Simulation summary

| Crystal | Symmetry | Theory | Magnetic moment per atom [μB per atom] |
|---|---|---|---|
| Cs2HBr3Cl2 | C2/m | DFT-r2SCAN | 0.00 |